DFT results

Calculations on (0001)-oriented wurtzite Al0.67Sc0.33N between short-circuited titanium-terminated TiN(111) electrodes (8 cation planes thick, ordered alloy with zigzag chains of the rarer cation, rock-salt TiN strained to fit the film, abrupt single-domain model, with 1/3 H added for each outermost cation at its top interface, polarized toward the top interface, at the interface that the polarization points away from) with r2SCAN+rVV10 (remark: not checked against measurements; the electrode is strained by up to 5.6%) yield a distance from the film's outermost cations to the electrode's first plane of 2.46 Å, a buckling of the electrode's first plane of 0.08 Å, a Bader charge of the nearer half of the electrode of 5.79 e/nm², a mean Bader charge of the film's outermost N of -2.18 e and a greatest height of the film's N beyond its outermost cations of 0.85 Å.

Calculations on a shorted capacitor of polar (Pca21) HfO2 (001) between W(110) electrodes (8 cation planes thick, bcc W strained to fit the film, abrupt single-domain model, polarization counted from cubic fluorite, with 1/2 O added for each outermost cation at its top interface, polarized toward the top interface, at the interface that the polarization points toward) with r2SCAN+rVV10 (remark: not checked against measurements) yield a distance from the film's outermost cations to the electrode's first plane of 2.68 Å, a buckling of the electrode's first plane of 0.44 Å, a Bader charge of the nearer half of the electrode of 3.44 e/nm², a mean Bader charge of the film's outermost O of -1.25 e and a greatest height of the film's O beyond its outermost cations of 1.32 Å.

With r2SCAN+rVV10, we obtain for a short-circuited Mo(110)/ZrO2(001)/Mo(110) capacitor with a polar Pca2_1 film (8 cation planes thick, bcc Mo strained to fit the film, abrupt single-domain model, polarization counted from cubic fluorite, with 1 O removed for each outermost cation at its top interface, polarized away from the top interface, at the interface that the polarization points toward) (remark: not checked against measurements; the film reconstructed here) a distance from the film's outermost cations to the electrode's first plane of 2.54 Å, a buckling of the electrode's first plane of 0.41 Å, a Bader charge of the nearer half of the electrode of 0.51 e/nm², a mean Bader charge of the film's outermost O of -1.26 e and a greatest height of the film's O beyond its outermost cations of 1.25 Å.